{"compound": "4H-AgI", "space_group": "P63mc", "system": "sheet, 1 layer", "method": "r2SCAN+D3(BJ)", "VBM depth below vacuum [eV]": 5.97}
{"compound": "(1 0 0) Tl₂HgSnTe₄ surface", "space_group": "I4̄2m, #121", "system": "8.4 Å film", "method": "r2SCAN", "VBM depth below vacuum [eV]": 5.51}
{"compound": "Mg₃BeGe₄P₈", "space_group": "C2, #5", "method": "r2SCAN", "absorption edge at α = 10 μm⁻¹ [eV]": 2.421, "reflectivity R(λ = 589 nm) [%]": 32.23, "n(589 nm)": 3.618, "absorption index k at 589 nm": 0.165, "n(193 nm)": 1.757, "absorption index k at 193 nm": 2.504}
{"compound": "Mo₃Re₂S₁₀", "space_group": "Cm, #8", "method": "rVV10", "DOS within ~0.4 eV of EF [states/eV per atom]": 0.435}
{"compound": "AlB2-type vanadium diboride", "space_group": "P6/mmm, #191", "method": "r2SCAN", "DOS within ~0.4 eV of EF [states/eV per atom]": 0.374}
{"compound": "In₂Al₆SnSb₇", "space_group": "C2, #5", "system": "close pair", "method": "SCAN+rVV10", "remark": "doubtful: it includes the strain energy of another functional's geometry", "defect–defect interaction energy (negative if attractive) [eV]": 0.005}
{"compound": "(112̄0) calcium nitride hydride surface", "space_group": "R3̄m, #166", "system": "10.6 Å film", "method": "HISS", "electron affinity [eV]": 1.27}
{"compound": "(1 0 0) copper(II) tantalate surface", "space_group": "P1̄, #2", "system": "3.6 Å film", "method": "HSEsol", "remark": "not the ground state", "VBM depth below vacuum [eV]": 7.48}
{"compound": "YRuP", "space_group": "P6̄2m, #189", "system": "neutral missing phosphorus atom (next to 3 Ru and 6 Y), 27-atom cell, from the pure elements", "method": "LDA", "remark": "doubtful: it includes the strain energy of another functional's geometry", "formation energy [eV]": 4.71}
{"compound": "Ta₄NbW₅", "space_group": "P4/mmm, #123", "method": "HSE06", "DOS within ~0.2 eV of EF [states/eV per atom]": 0.622}
{"compound": "CsGdTe4", "space_group": "P4/nbm", "system": "neutral Gd interstitial, 24-atom cell", "method": "PBEsol", "largest atomic shift in the host crystal [Å]": 0.578}
{"compound": "Ge₄Si₉C", "space_group": "Cm, #8", "method": "PET-OMat-S (machine-learned potential)", "θD from elastic constants [K]": 504.3}
{"compound": "Ca2GeS4", "space_group": "Fddd", "method": "HSE06", "E_form [eV/atom]": -1.49}
{"compound": "LiZrCu₄", "space_group": "F4̄3m, #216", "method": "r2SCAN", "DOS within ~0.4 eV of EF [states/eV per atom]": 0.510}
{"compound": "Pd2Al", "space_group": "Pnma", "system": "(001) surface, 15.6 Å film", "method": "r2SCAN", "computed Eg [eV]": 0.00}
{"compound": "AuAg₅In₂", "space_group": "Pbam, #55", "system": "neutral missing gold atom, 32-atom cell", "method": "LDA", "DOS within ~0.4 eV of EF [states/eV per atom]": 0.304}